| Compound | Symmetry | Case | Functional | Remark | Result |
|---|---|---|---|---|---|
| polar orthorhombic (Pca21) Hf0.5Zr0.5O2 with Ca on 3.12% of the cation sites and compensating vacancies on 1.56% of the O sites | - | (001) film at -3% biaxial strain, one quasi-random Zr16Hf15CaO63 cell, uniform polarization reversal with the polar and spacer layers swapping roles | r²SCAN | the same calculation in r2SCAN+rVV10 missed its lab check; real films switch at far lower fields | forward intrinsic coercive field (maximum-slope estimate from the switching path) 11.0 MV/cm; intrinsic E_c from the steepest slope of the path (backward) 10.5 MV/cm |
| hydroxylated α-cristobalite SiO2(101) (4.9 single silanols/nm²) | - | reaction O-H* + HfCl4 → O-HfCl3* + HCl, 1.63 nm² cell, gas at 10 Pa | transition-state theory on optB88-vdW//r2SCAN+rVV10 | not checked against measurements | E_A (Arrhenius) for volatile product desorption at 250 °C 0.28 eV; log10 of the desorption rate constant of the gaseous product in s⁻¹ at 250 °C 12.8 |
| Ag | Fm-3m | Ru on Ag's site next to a vacancy of Ag, in the lowest form on its migration path | r²SCAN | a rival form or path lies close; the same calculation in PBEsol missed its lab check | lowest eigenvalue of the elastic dipole tensor (positive for lattice expansion) -5.3 eV; intermediate eigenvalue of the elastic dipole tensor (positive for lattice expansion) -5.1 eV; largest principal value of the elastic dipole tensor (positive for lattice expansion) -5.1 eV |
| Al0.83Sc0.17N, layered hexagonal, buckling suppressed by constraint, Y dopant on 16.7% of cation sites | - | stress-free, one quasi-random Al32Sc8Y8N48 cell | r²SCAN | not checked against measurements | unit-cell edge length a 3.477 Å; c-axis lattice parameter 4.430 Å |
| gaseous TeO2(OH) | - | name: hydroxodioxotellurium | B2GP-PLYP-D3(BJ)//ωB97X-D3(BJ) | not checked against measurements | vertical ionization energy 10.77 eV; adiabatic ionisation energy to the rearranged cation 9.32 eV; vertical EA 3.72 eV; adiabatic electron affinity E_ea 4.10 eV; E(neutral) − E(anion) at the anion's equilibrium geometry 4.37 eV |
| aqueous [Ni(C6H5O7)(H2O)3]⁻ | - | octahedral, triplet, ligand bound by 1 alcohol OH and 2 carboxyl O, protonated at coordinated alcohol O; ligand, in any protonation state: citrate | ωB97M-V/SMD//B3LYP-D4 with no outer waters | - | IAO-derived charge on the nickel atom 1.38 e; intrinsic atomic orbital charge on the citrate ligand -2.64 e; mean net charge per inner-sphere water molecule in the intrinsic atomic orbital basis 0.09 e; most positive IAO partial charge among the hydrogen atoms 0.433 e; Ni atomic spin density 1.76 |
| reaction Ru(cyclo[CH2CHCHCHCHCH])(C6H6)* → Ru(C6H6)* + cyclo[CH2CHCHCHCHCH]* on Ru/Si-terminated CsCl-type RuSi(110) | - | - | optB88-vdW//rev-vdW-DF2 | this method puts whole depositions too far uphill | energy change of the surface reaction, each species adsorbed on its own -1.30 eV |
| a-InGaZnO (In:Ga:Zn = 3:1:2) | - | Zn atom (neighbours O at 1.94, 1.96, 2.03, 2.18 and 2.48 Å; nearest metal In at 3.03 Å), defect-free, quenched sample 4 | r2SCAN ΔSCF | not checked against measurements; a learned potential made the glass | Zn 2p XPS binding energy shift vs. the mean over Zn atoms in the defect-free film -0.14 eV |
| amorphous InGaZnO4 quenched at 270 K/ps | - | O atom (of a hydroxyl; neighbours Zn at 1.86 Å (which has 3 O), Zn at 1.96 Å (5 O); H at 0.983 Å; 0.98 Å from the defect) at interstitial H (charge +1; as a hydroxyl; nearest metals Zn at 2.3 Å, Zn at 2.4 Å, Ga at 2.5 Å, Ga at 2.8 Å and In at 3.2 Å) | HSE06 ΔSCF on r2SCAN geometries | a learned potential made the glass; without the cell's charged background, about 0.2 eV higher per unit of positive charge | O 1s XPS binding energy shift vs. the mean over O atoms in the defect-free film 1.22 eV |
| clean Ru(0001) | - | tricarbonyl(trimethylenemethane)ruthenium adsorbed on a full inhibitor layer of acetic acid (bound by AcOH → C2H3O2* + ½ H2; 7.6 per nm²), 1.57 nm² cell | r2SCAN+rVV10 | - | minimum interatomic distance between O of the adsorbed molecule and H of the inhibitor layer 2.69 Å; precursor Ru height above the top non-hydrogen atom of the undisturbed layer 4.0 Å; Bader net charge of the adsorbate -0.01 e |
| ceria (CeO2) | Fm-3m, No. 225 | B_Ce center | DD-RSH-CAM | this method missed its lab check | q_max (stable charge states) 3 e; minimum stable charge q_min -1 e |
| the aqueous half-reaction [SnCl3(OH)2(H2O)]⁻ + 2 H⁺ + 2 e⁻ ⇌ [SnCl3]⁻ + 3 H2O | - | - | PBE0-D3(BJ)/SMD//B3LYP-D4 with 12 explicit outer waters | the method's mean absolute error on like measurements is 0.19 V | standard reduction potential on the SHE scale 0.36 V |
| polar o-HfO2 with 18.8% of the cations replaced by Sn | - | stress-free, one quasi-random Hf26Sn6O64 cell, uniform polarization reversal through the tetragonal structure | r²SCAN | not checked against measurements; the tetragonal structure is distorted | energy barrier to polarisation reversal, ΔE_b 66.3 meV per formula unit; energy offset of the reversed-polarization state from the starting state, without dopant migration 1.3 meV per formula unit; c-axis spontaneous polarization, half the polarization change on switching 42.6 μC/cm2 |
| amorphous Si3N4 with surface densities of 4.3 NH2 and 4.3 NH per nm² | - | reaction N-H* + CoCp2 → N-Co(C5H5)* + CpH (CoCp2 = bis(cyclopentadienyl)cobalt), 1.16 nm² cell, gas at 10 Pa | transition-state theory on rev-vdW-DF2//r2SCAN+rVV10 | not checked against measurements; its edge-sharing tetrahedra may be unusually reactive; its electronic state is in doubt; one patch of a glass that a learned potential made; the slab has a lower form | E_A (Arrhenius) for volatile product desorption at 250 °C 1.71 eV; log10 of the desorption rate constant of the gaseous product in s⁻¹ at 250 °C 2.9 |
| a-SiN:H ([H] = 20 at.%, cell composition Si44N62H26) | - | one Xe atom, at one cell's bottleneck, in a ring of 6 Si, 5 N and 1 H atoms, centred 0.79 Å from the nearest atom of the undisturbed glass, closest contact Xe to H 2.36 Å | r2SCAN on r2SCAN+rVV10 geometries | not checked against measurements; the glass is a bond-switching model; bonds of the glass change | gas permeation barrier, taken as the maximum insertion energy along the easiest path through the glass with respect to the free gas 7.26 eV; activation energy for diffusion, from the most stable site to the top of the easiest path through the glass 7.36 eV |
| single iridium adatom on the iridium/silicon-terminated (010) face of MnP-structured IrSi | - | ideal cut | r²SCAN | this method missed its lab check on pure metals' adatoms; the perfect crystal would probably distort at 0 K; may include the magnetism of the slab's underside; uses lower magnetic states in which it wasn't relaxed; this ideal face wouldn't be stable in equilibrium; the crystal distorts easily, so it may depend on the cell | migration barrier along [100] 1.30 eV |